Calculated properties

DFT-HSE06 predicts that CsLi3Te2 in P-3m1 has a calculated band gap of 3.19 eV.
r2SCAN+U gives BiMnO3 in C2/c a ρ_calc of 8.41 g/cm3. In experiments on BiMnO3 (perovskite), the density is 8.43 g/cm³ (from unit-cell volume).
DFT-r2SCAN gives GdGa₃ in Pm3̄m a ρ_calc of 7.83 g/cm3, a cohesive energy per atom of 3.65 eV per atom and an electronic DOS g(E_F) of 0.418 per eV per atom.
DFT-r2SCAN gives Sr₂Sc₂B₂O₅(BO₃)₂ in P1̄ a ρ_calc of 3.65 g/cm3, an E_compound − E_competing phases of 0 meV atom⁻¹ and a cohesive energy per atom of 6.73 eV per atom.